Calculations on V substituting for Ru at the unstable stacking fault for 1/3[1-100] slip on (0001) in Ru (ruthenium) in P63/mmc, no. 194 with PBEsol on r2SCAN geometries (remark: not checked against measurements; the reference site may not be converged) yield an E_seg at the site nearest the fault plane, negative for binding of -0.117 eV.

Calculations on substitutional S on the Al site at the (111) intrinsic stacking fault in Al (aluminum) in Fm-3m, no. 225 with PBEsol on rescaled r2SCAN geometries (VASP) (remark: not checked against measurements; a lower structure may be missing) yield an E_seg at the site nearest the fault plane, negative for binding of -0.237 eV.

Calculations on Mn substituting for Cd at the I2 intrinsic stacking fault on (0001) in CdS (cadmium sulphide) in P63mc, no. 186 (defect charge of 0) with PBEsol on r2SCAN geometries (remark: not checked against measurements) yield an E_seg at the site nearest the fault plane, negative for binding of 0.003 eV and an E_seg at the most stable site near the fault, negative for binding of 0.001 eV.

With PBEsol on r2SCAN geometries, we obtain for Sn on Si's site at the stacking fault on (001) in TiSi2 in Fddd (with a shift of 1/4[110], axes b < a < c) (remark: not checked against measurements) an E_seg at the site nearest the fault plane, negative for binding of -0.100 eV.

With PBEsol on r2SCAN geometries, we obtain for Zr on In's site at the antiphase boundary on (110) in InP in F-43m (after sliding sideways from the ideal structure, charge +1) (remark: not checked against measurements; the reference site may not be converged) an E_seg at the site nearest the fault plane, negative for binding of 0.843 eV and an E_seg at the most stable site near the fault, negative for binding of -0.031 eV.

Calculations on substitutional N on the Sb site at the (111) intrinsic stacking fault in GaSb (gallium antimonide) in F-43m, no. 216 (defect charge of 0) with HSE06 on r2SCAN geometries (remark: not checked against measurements) yield an E_seg at the site nearest the fault plane, negative for binding of 0.014 eV and an E_seg at the most stable site near the fault, negative for binding of 0.000 eV.

With PBEsol on r2SCAN geometries, we obtain for interstitial H at the intrinsic stacking fault on (111) in CdTe in F-43m (charge +1) (remark: not checked against measurements) a minimum segregation energy over sites in the planar fault, for the side of the polar fault on which the defect has the lower energy, negative if bound to the fault of -0.023 eV.

With HSE06 on r2SCAN geometries, we obtain for substitutional Ga on the Zn site at the (111) intrinsic stacking fault in ZnSe (zinc selenide) in F-43m, no. 216 (defect charge of +1) (remark: not checked against measurements) a dopant segregation energy at the site closest to the fault plane, taken from the side of the polar fault with the lower dopant energy, negative values meaning segregation is favored of 0.005 eV and a minimum segregation energy over sites near the planar fault, for the side of the polar fault on which the defect has the lower energy, negative if bound to the fault of -0.005 eV.

Calculations on substitutional O at a top-layer Si site of the Si-terminated CoSi2(111) surface (O displaced from the lattice site after relaxation) with r2SCAN+rVV10 on rescaled rev-vdW-DF2 geometries (remark: the same calculation in rev-vdW-DF2 missed its lab check on pure metals; the thin clean slab is slightly more stable with its upper planes slid; reference state: in this small cell a structure with slid planes lies lower) yield an energy of segregation from the corresponding site 6.1 Å deep to this site (negative if favorable) of -1.60 eV.

Calculations on Co_Rh at the (111) CTB in Rh (rhodium metal) in Fm-3m, no. 225 with r2SCAN meta-GGA (remark: not checked against measurements) yield an E_seg at the site nearest the fault plane, negative for binding of -0.054 eV and an E_seg at the most stable site near the fault, negative for binding of -0.055 eV.

With HSE06 on r2SCAN geometries (VASP), we obtain for He interstitial at the (111) intrinsic stacking fault in InAs (indium arsenide) in F-43m, no. 216 (defect charge of 0) (remark: not checked against measurements) a segregation energy at the lowest-energy site in the fault (negative = bound) of -0.164 eV.

Calculations on interstitial N at the coherent twin boundary on (112) in Ta in Im-3m (after sliding sideways from the ideal structure) with r2SCAN meta-GGA (remark: not checked against measurements; may be too low, as whole planes slid; may not be converged with the cell's size) yield a segregation energy at the lowest-energy site in the fault (negative = bound) of -0.561 eV.

With r2SCAN (VASP), we obtain for F interstitial at the (111) intrinsic stacking fault in Ag (silver) in Fm-3m, no. 225 (remark: not checked against measurements) a segregation energy at the lowest-energy site in the fault (negative = bound) of -0.138 eV.

With PBEsol on r2SCAN geometries, we obtain for V on Pt's site at the intrinsic stacking fault on (111) in Pt in Fm-3m (remark: not checked against measurements; this method finds another magnetic state) an E_seg at the site nearest the fault plane, negative for binding of -0.005 eV and an E_seg at the most stable site near the fault, negative for binding of -0.030 eV.

Calculations on substitutional Tl on the Al site at the (111) intrinsic stacking fault in AlN (aluminum nitride) in F-43m, no. 216 (defect charge of 0) with r2SCAN (VASP) (remark: not checked against measurements) yield an E_seg at the site nearest the fault plane, negative for binding of 0.268 eV, an E_seg at the most stable site near the fault, negative for binding of -0.003 eV and a change in the fault energy per 1% of sites (of the Al sites, estimated for a dilute random solution) of 6.8 mJ/m².

Calculations on one arsenic atom incorporated on the nickel sublattice of NiSi at 0.5 Å below the Ni/Si-terminated (111) face (indexed with b < a < c, As off-site after relaxation) with BEEF-vdW on rescaled rev-vdW-DF2 geometries (remark: the same calculation in rev-vdW-DF2 missed its lab check on pure metals; reference state: metastable, as a structure with a displaced host atom lies over 1 eV lower) yield an energy of segregation from the corresponding site 4.0 Å deep to this site (negative if favorable) of -2.50 eV.

Calculations on Sb_Ge at the (111) CTB in Ge (germanium) in Fd-3m, no. 227 (q = 0, impurity together with the carrier it contributes, as at high dopant concentration) with HSE06 on r2SCAN geometries (VASP) (remark: not checked against measurements; the cell has little or no gap) yield an E_seg at the site nearest the fault plane, negative for binding of -0.053 eV.

Calculations on Zr substituting for Si at the I3-type (T2) stacking fault on the (0001) plane of Si (silicon) in P63/mmc, no. 194 (defect charge of 0) with r2SCAN (VASP) (remark: not checked against measurements) yield an E_seg at the site nearest the fault plane, negative for binding of 0.527 eV, an E_seg at the most stable site near the fault, negative for binding of -0.017 eV and a Δγ per 1% of sites (dilute random solution estimate) of 24.5 mJ/m².

With RPBE on rescaled rev-vdW-DF2 geometries, we obtain for F in place of one Si atom in the top plane of the Co/Si-terminated CoSi(100) surface (F relaxes off the site) (remark: the same calculation in rev-vdW-DF2 missed its lab check on pure metals) an energy of segregation from the corresponding site 4.4 Å deep to this site (negative if favorable) of -3.05 eV.

With PBEsol on r2SCAN geometries, we obtain for P substituting for Mo at the unstable stacking fault for 1/2[11-1] slip on (112) in Mo (molybdenum) in Im-3m, no. 229 (remark: not checked against measurements) an E_seg at the site nearest the fault plane, negative for binding of -1.209 eV.

With RPBE on rescaled rev-vdW-DF2 geometries, we obtain for the As_Ni substitutional defect in the first atomic layer of the Ni-terminated δ-Ni2Si(100) surface (indexed with b < a < c) (remark: the same calculation in rev-vdW-DF2 missed its lab check on pure metals; metastable, as the impurity lies lower away from the site) an energy of segregation from the corresponding site 4.4 Å deep to this site (negative if favorable) of -2.87 eV.

Calculations on Ti on Ir's site at the intrinsic stacking fault on (111) in Ir in Fm-3m with r2SCAN meta-GGA (remark: not checked against measurements) yield an E_seg at the site nearest the fault plane, negative for binding of -0.338 eV.

With RPBE on r2SCAN geometries, we obtain for Mg_Ru at the (110) APB in RuAl (ruthenium aluminide) in Pm-3m, no. 221 (shift vector 1/2[1-11], laterally offset from the ideal fault structure) (remark: not checked against measurements) an E_seg at the site nearest the fault plane, negative for binding of 0.179 eV and an E_seg at the most stable site near the fault, negative for binding of -0.005 eV.

Calculations on Sb substituting for Ga at a prismatic stacking fault (PSF) on (11-20) in GaN (gallium nitride) in P63mc, no. 186 (1/2[1-101] translation, in the 0 charge state) with r2SCAN meta-GGA (remark: not checked against measurements) yield an E_seg at the site nearest the fault plane, negative for binding of -1.602 eV.